Computed values

Q: What does r2SCAN, of the electrons alone, at long wavelengths give for BaTa2O6 [Pmma]?
A: The birefringence δ is 0.214 and the refractive index is 2.152.

Q: What does r2SCAN, of the electrons alone, at long wavelengths give for Al2HfO5 [Cmcm]?
A: The birefringence δ is 0.072 and the refractive index is 1.827.

Q: What does r2SCAN, of the electrons alone, at long wavelengths give for CaTa2O6 [Pnma]?
A: The birefringence δ is 0.180 and the refractive index is 2.133.

Task: estimate the r2SCAN, of the electrons alone, at long wavelengths result for two-layer pseudowollastonite (CaSiO3).
Answer: birefringence δ 0.040 and refractive index 1.648
In the lab, CaSiO3 (C2/c) shows a refractive index of 1.611 (pseudowollastonite, at 589 nm). In the lab, CaSiO3 (wollastonite, P-1) shows a size of the birefringence of 0.014 (at 589 nm, gamma minus alpha).

Task: estimate the r2SCAN, of the electrons alone, at long wavelengths result for LaNbO4 [Cmc21].
Answer: birefringence δ 0.094 and refractive index 2.237
Experiment gives LaNbO4 (fergusonite, C2/c) a refractive index of 2.094 (single crystal, middle principal value).

Task: estimate the r2SCAN, of the electrons alone, at long wavelengths result for SrTi2O5 [Cmcm].
Answer: birefringence δ 0.174 and refractive index 2.054

Q: What does r2SCAN, of the electrons alone, at long wavelengths give for SmTaO4 [C2/c]?
A: The birefringence δ is 0.111 and the refractive index is 2.075.

Task: estimate the HSE06, of the electrons alone, at long wavelengths result for CaYAlGeO6 [Pc].
Answer: birefringence δ 0.015 and refractive index 1.920

Q: What does r2SCAN, of the electrons alone, at long wavelengths give for BaSr2O3 [Immm]?
A: The birefringence δ is 0.008 and the refractive index is 1.914.

Task: estimate the HSE06, of the electrons alone, at long wavelengths result for langasite-type Sr3Ga3TaSi2O14.
Answer: birefringence δ 0.049 and refractive index 1.759

Q: What does r2SCAN, of the electrons alone, at long wavelengths give for Ba4Au2WO6 [P-3m1]?
A: The birefringence δ is 0.060 and the refractive index is 2.077.

Task: estimate the r2SCAN, of the electrons alone, at long wavelengths result for Sc2Ge2O7 [Fd-3m].
Answer: birefringence δ 0.000 and refractive index 2.099
Measurements on Sc2Ge2O7 (C2/m) find a refractive index of 1.847.

Q: What does r2SCAN, of the electrons alone, at long wavelengths give for Sc3InO6 [R3]?
A: The birefringence δ is 0.069 and the refractive index is 2.086.

Task: estimate the r2SCAN, of the electrons alone, at long wavelengths result for CeHf7O16 [P1].
Answer: birefringence δ 0.051 and refractive index 2.242

Q: What does r2SCAN, of the electrons alone, at long wavelengths give for Ga2ZrO5 [Cmcm]?
A: The birefringence δ is 0.057 and the refractive index is 1.974.